- MnFe$_2$Ni$_3$ in P2/m, No. 10, -0.75% biaxial strain in the (001) plane: DFT (PBEsol) longest distance from Mn to its first shell of neighbours 2.486 Å, strain normal to the (001) plane 0.277 %
- MnFeNi$_2$ in Cmmm, No. 65, -1.2% biaxial strain in the (100) plane: DFT (PBEsol) longest distance from Mn to its first shell of neighbours 2.489 Å, strain normal to the (100) plane 0.740 %
- MnBi$_2$Se$_4$ in C2/m, No. 12, -0.5% biaxial strain in the (001) plane: DFT (PBEsol) longest distance from Mn to its first shell of neighbours 2.714 Å, strain normal to the (001) plane 0.518 %
- MnFe$_2$Pd$_4$Ni$_5$ in Pmm2, No. 25, -1.2% biaxial strain in the (100) plane: DFT (PBEsol) longest distance from Mn to its first shell of neighbours 2.758 Å, strain normal to the (100) plane 1.377 %
- MoMn in Cmmm, No. 65, +1% uniaxial strain along [100]: DFT (PBEsol) longest distance from Mn to its first shell of neighbours 3.101 Å, mean transverse strain -0.372 %
- MnCoSb$_2$As$_2$ in Pm, No. 6, at 16 GPa: DFT (PBE) longest distance from Mn to its first shell of neighbours 2.516 Å, change in volume -13.79 %
- MnFe$_2$CoNi$_8$ in C2/m, No. 12, -1% uniaxial strain along [100]: DFT (PBE) longest distance from Mn to its first shell of neighbours 2.528 Å, mean transverse strain 0.275 %
- MnZnS$_2$ in Cm, No. 8, -0.75% biaxial strain in the (001) plane: DFT (PBEsol) longest distance from Mn to its first shell of neighbours 2.363 Å, strain normal to the (001) plane 0.618 %
- Mn$_4$NiZn$_5$ in Cmmm, No. 65, +3% biaxial strain in the (001) plane: DFT (PBEsol) longest distance from Mn to its first shell of neighbours 3.162 Å, strain normal to the (001) plane -4.347 %
- MnI$_2$ in C2/m, No. 12, +2.4% uniaxial strain along [010]: rev-vdW-DF2 longest distance from Mn to its first shell of neighbours 2.899 Å, mean transverse strain -0.632 %
- Ta$_2$VMn in P2/m, No. 10, -2% biaxial strain in the (001) plane: DFT (PBE) longest distance from Mn to its first shell of neighbours 3.206 Å, strain normal to the (001) plane 2.491 %
- MoMn$_3$O$_8$ in P2/m, No. 10, +1% biaxial strain in the (001) plane: DFT (PBE) longest distance from Mn to its first shell of neighbours 1.981 Å, strain normal to the (001) plane -1.048 %
- NaLiMn$_3$O$_6$ in C2, No. 5, +2% uniaxial strain along [100]: DFT (PBEsol) longest distance from Mn to its first shell of neighbours 2.221 Å, mean transverse strain -0.347 %
- Na$_2$MnCl$_4$ in Pbam, No. 55, +1.5% uniaxial strain along [001]: DFT (PBE) longest distance from Mn to its first shell of neighbours 2.618 Å, mean transverse strain -0.462 %
- MnFe$_2$Co in C2/m, No. 12, -1.2% uniaxial strain along [100]: DFT (PBE) longest distance from Mn to its first shell of neighbours 2.471 Å, mean transverse strain 0.314 %
- MnCoPd$_2$ in Pmmm, No. 47, -1.2% biaxial strain in the (100) plane: DFT (PBE) longest distance from Mn to its first shell of neighbours 2.797 Å, strain normal to the (100) plane 0.967 %
- Pb$_4$MnS$_2$Te$_3$ in C2/m, No. 12, +1% biaxial strain in the (001) plane: DFT (PBEsol) longest distance from Mn to its first shell of neighbours 3.101 Å, strain normal to the (001) plane -0.554 %
- MnSiO$_4$ in Cmmm, No. 65, -0.5% biaxial strain in the (001) plane: DFT (PBE) longest distance from Mn to its first shell of neighbours 1.928 Å, strain normal to the (001) plane 0.304 %
- HgMnSSe in Cm, No. 8, +4.5% biaxial strain in the (001) plane: DFT (PBEsol) longest distance from Mn to its first shell of neighbours 2.559 Å, strain normal to the (001) plane -4.122 %
- Mn$_3$Ni$_3$Sn$_2$ in Pm, No. 6, +2.4% uniaxial strain along [100]: DFT (PBE) longest distance from Mn to its first shell of neighbours 3.075 Å, mean transverse strain -0.722 %
- MnFePtNi in Cmmm, No. 65: DFT-LDA longest distance from Mn to its first shell of neighbours 2.103 Å
- MnGe$_3$S$_2$Se$_2$ in Imm2, No. 44, +3% biaxial strain in the (001) plane: DFT (PBE) longest distance from Mn to its first shell of neighbours 2.851 Å, strain normal to the (001) plane -0.711 %
- MnFe2Co8Ni in Cmm2, -3.6% biaxial strain in the (001) plane: DFT (PBE) longest distance from Mn to its first shell of neighbours 2.578 Å, strain normal to the (001) plane 4.180 %
- MnFe$_3$Ni$_4$ in P2/m, No. 10, +1.5% biaxial strain in the (001) plane: DFT (PBEsol) longest distance from Mn to its first shell of neighbours 2.522 Å, strain normal to the (001) plane -0.641 %